Within r2SCAN+rVV10, PtSbI (space group P42/mmc) is found to have a magnetic moment of 0.00 Bohr magnetons per atom.